Simulation summary

amorphous Ga2O3 (a-Ga2O3), O atom (bonded to 3 Ga; 2.96 Å from the defect) at an O vacancy (charge 0; the missing O was bonded to 3 Ga; nearest metals Ga at 1.5 Å, Ga at 1.7 Å, Ga at 2.0 Å, Ga at 2.8 Å and Ga at 3.1 Å) by LAK on r2SCAN geometries (remark: such values missed their lab check; a learned potential made the glass) → C_Q (e²qQ/h) of ¹⁷O 4.91 MHz
oxygen vacancy containing a single hydrogen atom, low-density amorphous InGaZnO4, 5.53 g/cc, mean over 3 sites with 2 In + 1 Ga around the site by HSE06 (remark: a learned potential made the glass; not checked against measurements; the RPA puts such levels lower in energy; some of its traps are shallow in r2SCAN, and may ionise in a larger cell) → (+1/-1) transition level below the conduction band -0.46 eV, E_C − ε(+1/-1) after any downhill hop in each charge state -0.68 eV
adsorbate-free Al(111), C atom (in C2H6Si; bonded to 3 H and Si; one of 2 alike) of the adsorbed product of the step SiMe3* → SiMe2* + Me* (earlier: SiMe3(NMe2) dissociates at its bond to NMe2), coverage 0.91 per nm² by PBEsol ΔSCF on r2SCAN+rVV10 geometries (remark: its lab check passed, but had no case like this; the product may have lower forms) → C 1s BE (vs. E_F, one-point calibration to experiment) 283.93 eV
gaseous RhOCl, name: chlorooxorhodium by B2GP-PLYP-D3(BJ)//ωB97X-D3(BJ) (remark: not checked against measurements) → VIE 10.42 eV, adiabatic electron affinity 2.86 eV, vertical detachment energy (VDE) of the anion 3.22 eV
sublimation Al(C7H18N2)H3(s) → Al(C7H18N2)H3(g) (C7H18N2 has SMILES CN(C)CCCN(C)C), chain structure, space group Pbca, 8 formula units per primitive cell by r2SCAN-D4//rev-vdW-DF2 (remark: the same calculation in rev-vdW-DF2 missed its lab check on differences between like compounds) → vibrationless sublimation energy Δ_subE at 0 K 119.5 kJ mol⁻¹, ΔH_sub(298 K) estimated as ΔE_static − 2RT 114.5 kJ mol⁻¹, D4 term of the sublimation energy excluding zero-point and thermal effects 45.5 kJ mol⁻¹
clean ruthenium (0001) surface, reaction Ru(tmm)(CO)3 → C7H5O3Ru* + H* (by C-H scission; Ru(tmm)(CO)3 = tricarbonyl(trimethylenemethane)ruthenium) at a full inhibitor layer of thiophene (bound by thiophene → C4H4S*; 2.5 per nm²), 1.57 nm² cell by r2SCAN+rVV10 → reacting C···H separation at the transition state 1.64 Å, reacting H···Ru separation at the transition state 1.62 Å, reacting C···Ru separation at the transition state 2.09 Å
a-InGaO (In:Ga = 1:2), In atom (with a share of the trapped electrons; neighbours O at 2.10, 2.17, 2.18, 2.23 and 2.38 Å; nearest metal Ga at 3.06 Å; 2.55 Å from the defect) at interstitial H (charge -1; as a hydroxyl; nearest metals Ga at 2.5 Å, In at 2.6 Å, Ga at 2.7 Å, In at 2.7 Å and In at 3.5 Å) by HSE06 ΔSCF on r2SCAN geometries (remark: not checked against measurements; a learned potential made the glass; metals trap two of the electrons, and in HSE06 such forms are almost never as stable as charge +1; includes a lasting rearrangement of the glass; without the cell's charged background, about 0.2 eV higher per unit of positive charge) → In 3d core-level shift (CLS) from the mean In binding energy in the pristine film -0.38 eV
3C-SiC, tantalum substituting for carbon, charge +3, Ta relaxed off the site, like an interstitial beside a vacancy, no free-carrier scattering by HSE06 (partly with r2SCAN force constants) + T-matrix and Boltzmann transport (remark: the same calculation in r2SCAN missed its lab check on dopants that give free carriers; the defect's scattering is probably a little low; may not be converged in the phonon mesh) → n_defect for a 10% reduction in κ_L at 300 K 8.1e+17 cm^-3, n_defect for a 50% reduction in κ_L at 300 K 1.5e+19 cm^-3
clean copper (111) surface, reaction HfCp(NMe2)3 → Hf(C5H5)(NMe2)2* + NMe2* (HfCp(NMe2)3 = (cyclopentadienyl)tris(dimethylamido)hafnium) at a full inhibitor layer of 2,2,6,6-tetramethyl-3,5-heptanedione (enol) (bound by Hthd → C11H19O2* + ½ H2; 1.3 per nm²), 1.48 nm² cell by r2SCAN+rVV10 (remark: not checked against measurements; an unconfirmed saddle; the inhibitors move aside, over an unknown barrier) → E_TS relative to the separated reactants 0.90 eV, activation energy E_a referenced to the adsorbed state 1.87 eV, shift of the transition-state energy by the inhibitor, inhibited less uninhibited surface, each at its best site 1.68 eV
anatase TiO2 with 2 Sc for Ti and 1 W for Ti in 8 formula units, lowest arrangement found, stress-free, space group Cm by DD-PBE0 on r2SCAN+rVV10 geometries (remark: not checked against measurements) → calculated energy gap 3.7 eV
TiN(001)/monoclinic HfO2(010)/TiN(001) capacitor with excess oxygen (3.7 atoms/nm²), Ti atom (bonded to 2 O at 1.91 to 2.51 Å and 5 N at 2.11 to 2.40 Å; bonded to the added O; 0.3 Å outside the electrode's outer plane) at interstitial O (2.0 Å into the monoclinic HfO2(010) from the electrode's outer plane) in a stack by r2SCAN ΔSCF (remark: atoms' shifts narrowly missed their lab check; one small model of the interface; includes a wider rearrangement of the stack) → Ti 2p3/2 BE (vs. E_F, calibrated to one measured line) 456.18 eV, Ti 2p core-level shift relative to the mean binding energy inside the defect-free electrode 1.21 eV
a-In–Ga–Zn–O with cation ratio In:Ga:Zn = 2:1:2, O atom (bonded to 3 In and 1 Ga; 2.74 Å from the defect) at interstitial H (charge -1; as H on metal; nearest metals In at 1.8 Å, In at 2.0 Å, In at 3.0 Å, Ga at 3.0 Å and Zn at 3.2 Å) by LAK on r2SCAN geometries (remark: such values missed their lab check; a learned potential made the glass; usually not the lowest form at this charge) → C_Q (e²qQ/h) of ¹⁷O -2.51 MHz
one H substituting for O in amorphous In-Ga-Zn oxide (In:Ga:Zn = 3:2:1), mean over sites, Fermi level at the conduction band minimum, against ½O2 and ½H2 by HISS (remark: a learned potential made the glass; not checked against measurements) → energy of formation for charge state +1 3.70 eV
missing oxygen atom in amorphous In-Ga oxide with an In-to-Ga atomic ratio of 1:1, 180-atom sample no. 6 by HSE06 (remark: a learned potential made the glass; not checked against measurements) → effective long-range hopping barrier with the deepest site as energy zero, charge +2 1.49 eV
bare Mo(110), Ru atom (bonded to 7 C, and to Mo of the surface) of intact adsorbed tricarbonyl(1,3-cyclohexadiene)ruthenium, coverage 0.89 per nm² by r2SCAN ΔSCF on r2SCAN+rVV10 geometries (remark: not checked against measurements; less sure for a transition metal in a compound) → core-level Ru 3d5/2 binding-energy shift (relative to Ru bonded to 7 C in gaseous Ru(chd)(CO)3, after adding the adsorbate-free surface's work function) -2.09 eV, initial-state part of the Ru 3d5/2 shift (relative to Ru bonded to 7 C in gaseous Ru(chd)(CO)3, after adding the adsorbate-free surface's work function) 0.45 eV, final-state (screening) part of the Ru 3d5/2 shift (relative to Ru bonded to 7 C in gaseous Ru(chd)(CO)3, after adding the adsorbate-free surface's work function) -2.54 eV
Pca2₁ ZrO2 with 12.5% Gd on cation sites, compensated by vacancies on 3.12% of O sites, (111) film at +2% biaxial strain, one quasi-random Zr28Gd4O62 cell, single domain, axis 1 the long one and 3 along the polarization as counted from fluorite by r2SCAN+rVV10 (remark: the polar phase is strongly distorted; a more distorted form of the stress-free polar phase is lower) → clamped-ion elastic stiffness C33 399 GPa